First-principles data

1. CdSiF6 (R-3): r2SCAN meta-GGA formation energy -3.1 eV atom⁻¹
2. La2W4PbSiGe2C2 (I4mm): rev-vdW-DF2 formation energy -0.1 eV atom⁻¹